Calculated properties

A neutral Pt vacancy defect (site 3 of 4) in monoclinic Pt₄SiGe₃ in Pm, #6 (32-atom simulation cell, with respect to the elemental phases) was studied in PBEsol, where its E_f equals 1.53 eV.

Neutral H in an interstitial position in alpha-Ti (36-atom supercell at +2.4% equibiaxial strain parallel to (0001), pure elements as reservoirs) was studied in PBE, where its E_f equals -0.45 eV.

Within LDA, a neutral Se vacancy defect (site 2 of 2) in monoclinic ZrMoSe₂Te₂ in Pm, #6 (24-atom simulation cell, with respect to the elemental phases) is found to have an E_f of 2.80 eV.

Within PBE, a neutral Pt-on-Se antisite in a sheet of PtSe2 (36-atom cell, Pt-rich) is found to have an E_f of 1.35 eV.

A neutral C vacancy defect (3-fold site) in rhombohedral WSiC₂ in R3m, #160 (28-atom simulation cell, with respect to the elemental phases) was studied in PBE (remark: doubtful: it includes the strain energy of another functional's geometry), where its E_f equals 1.10 eV.

A neutral Ti vacancy in C54 TiGe2 in Fddd (36-atom cell, Ti-rich) was studied in LDA, where its E_f equals 3.39 eV.

Within PBE, a neutral Se vacancy defect (site 3 of 3) in a sheet of WSSe (27-atom simulation cell, with respect to the elemental phases) is found to have an E_f of 2.51 eV.

A neutral Hf vacancy (next to 6 C) in Hf4C3N in Pm-3m (32-atom cell, from the pure elements) was studied in r²SCAN, where its E_f equals 8.52 eV.